First-principles data

A (110) slab of tetragonal AgGaS₂ (4.1 Å thick) was studied in PBEsol, where its ionization potential equals 6.36 eV.